Calculated properties

At the DFT-PBEsol level, the (100) surface of OsTe2 [Pnnm] (15.8 Å film) shows an electron work function of 4.6 eV.